Simulation summary

Q: What does r2SCAN+U give for NaWF4 [P2/c]?
A: The magnetic moment per atom is 0.00 μB per atom.